Calculated properties

* hydroxylated monoclinic ZrO2(-111), with 4.5 bridging OH per nm², C atom (bonded to 3 H and N; C-N 1.45 Å) of intact adsorbed Zr(NEtMe)4, coverage 0.75 per nm²: r²SCAN on r²SCAN+rVV10 geometries (remark: a bond of the surface opens) net Bader charge of the carbon atom in the ground state 0.39 e, QTAIM charge of C in the presence of the core hole, including the hole's charge -0.75 e, increase in the adsorbate's Bader electron population with the core hole (an overestimate of the charge transfer) 0.17
* hydroxylated wurtzite ZnO(0001) surface with 5.6 OH per nm² in bridge sites, C atom (in C4H10Ga; bonded to 3 H and C; one of 2 alike) of reacted GaEt3 (split into C4H10Ga (on O) and C2H5 (on Zn)), 0.92 nm⁻² coverage: r²SCAN on r²SCAN+rVV10 geometries (remark: the slab has an unscreened polarization field; other products may be lower) net Bader charge of the carbon atom in the ground state -0.02 e, QTAIM charge of C in the presence of the core hole, including the hole's charge -1.09 e, increase in the adsorbate's Bader electron population with the core hole (an overestimate of the charge transfer) 0.18, spread of the C 1s initial-state shifts across like atoms (highest minus lowest) 0.32 eV
* hydroxyl-terminated bixbyite In2O3(111) with 3.4 bridging OH groups per square nanometer, C atom (in C2H6InO; bonded to 3 H and O) of the adsorbed product of the step O-InMe2* + H2O2 → O-InMe(OMe)* + H2O (earlier: InMe3 binds at O-H and loses Me as CH4), 0.56 nm⁻² coverage: r²SCAN on r²SCAN+rVV10 geometries (remark: the product may have lower forms) net Bader charge of the carbon atom in the ground state 0.51 e, QTAIM charge of C in the presence of the core hole, including the hole's charge -0.57 e, increase in the adsorbate's Bader electron population with the core hole (an overestimate of the charge transfer) 0.13
* bare Si0.5Ge0.5(100), with buckled dimers (p(2×2)), C atom (in C2H5; bonded to 3 H and C) of reacted GaEt3 (split into C4H10Ga (on Ge) and C2H5 (on Si)), coverage 0.82 per nm²: r²SCAN on r²SCAN+rVV10 geometries (remark: one random arrangement of the alloy; other products may be lower) net Bader charge of the carbon atom in the ground state 0.00 e, QTAIM charge of C in the presence of the core hole, including the hole's charge -1.12 e, increase in the adsorbate's Bader electron population with the core hole (an overestimate of the charge transfer) 0.15
* molybdenite (MoS2) in P63/mmc, W_Mo-C_S pair, 2H polytype, at the measured lattice, charge 0, atom: C with 1 W at 2.02 Å, 2 Mo at 2.02 Å and 1 S at 2.55 Å, part of the defect: r2SCAN net Bader charge on C in the ground state -0.90 e
* adsorbate-free Ru (0001) facet, C atom (bonded to 3 H and N; one of 4 alike) of intact adsorbed Mo(NtBu)2(NMe2)2, 0.63 nm⁻² coverage: r²SCAN on r²SCAN+rVV10 geometries (remark: partly dissociated, with a bond stretched by over 18%) net Bader charge of the carbon atom in the ground state 0.35 e, QTAIM charge of C in the presence of the core hole, including the hole's charge -0.76 e, increase in the adsorbate's Bader electron population with the core hole (an overestimate of the charge transfer) 0.62, spread of the C 1s initial-state shifts across like atoms (highest minus lowest) 0.41 eV
* α-cristobalite SiO2(101) surface with 4.9 single silanol groups per nm², C atom (in a molecule with no bond to the surface; bonded to 3 H and N; one of 4 alike) of intact adsorbed SiH2(NMe2)2, 0.61 nm⁻² coverage: r²SCAN on r²SCAN+rVV10 geometries net Bader charge of the carbon atom in the ground state 0.32 e, QTAIM charge of C in the presence of the core hole, including the hole's charge -0.77 e, increase in the adsorbate's Bader electron population with the core hole (an overestimate of the charge transfer) 0.06, spread of the C 1s initial-state shifts across like atoms (highest minus lowest) 0.18 eV
* hydroxylated α-Al2O3 (0001) facet with bridge-bonded OH at a surface concentration of 15.3/nm², C atom (bonded to 3 H and N; one of 6 alike) of intact adsorbed Ga(NMe2)3, 0.73 nm⁻² coverage: r²SCAN on r²SCAN+rVV10 geometries net Bader charge of the carbon atom in the ground state 0.39 e, QTAIM charge of C in the presence of the core hole, including the hole's charge -0.77 e, increase in the adsorbate's Bader electron population with the core hole (an overestimate of the charge transfer) 0.10, spread of the C 1s initial-state shifts across like atoms (highest minus lowest) 0.55 eV
* RuO2 in P42/mnm, one C atom captured by the O monovacancy, carbon with 3 Ru in its first coordination shell: r2SCAN (remark: run without spin, though r2SCAN would give the crystal moments) partial charge on carbon from Bader analysis -0.47 e, C Bader volume 10.1 Å^3
* structurally distorted (100)-oriented cubic TaN with a bare surface, C atom (bonded to 3 C and Ru) of intact adsorbed Ru(EtCp)2, 0.65 nm⁻² coverage: r²SCAN on r²SCAN+rVV10 geometries (remark: the thin slab distorts; the surface is metastable, as it has a lower form; a lower magnetic state wasn't used; partly dissociated, with a bond stretched by over 18%; a bond of the surface opens) net Bader charge of the carbon atom in the ground state -0.20 e, QTAIM charge of C in the presence of the core hole, including the hole's charge -1.24 e, increase in the adsorbate's Bader electron population with the core hole (an overestimate of the charge transfer) 0.71
* Ge(100)-(2×1), with one OH and one H on each dimer, and every OH on the same side of the row, C atom (in C6H18N3Sn; bonded to 3 H and N; one of 6 alike) of the adsorbed product of the step O-H* + Sn(NMe2)4 → O-Sn(NMe2)3* + HNMe2, coverage 0.78 per nm²: r²SCAN on r²SCAN+rVV10 geometries (remark: the product may have lower forms) net Bader charge of the carbon atom in the ground state 0.36 e, QTAIM charge of C in the presence of the core hole, including the hole's charge -0.74 e, increase in the adsorbate's Bader electron population with the core hole (an overestimate of the charge transfer) 0.10, spread of the C 1s initial-state shifts across like atoms (highest minus lowest) 0.53 eV
* clean β-Si3N4(0001) surface, C atom (in CH3; bonded to 3 H, and to Si of the surface) of reacted Pt(MeCp)Me3 (split into C9H15Pt (on N and Si) and H (on N)), 0.67 nm⁻² coverage: r²SCAN on r²SCAN+rVV10 geometries (remark: the surface is metastable, as it has a lower form; other products may be lower) net Bader charge of the carbon atom in the ground state -0.78 e, QTAIM charge of C in the presence of the core hole, including the hole's charge -1.45 e, increase in the adsorbate's Bader electron population with the core hole (an overestimate of the charge transfer) 0.27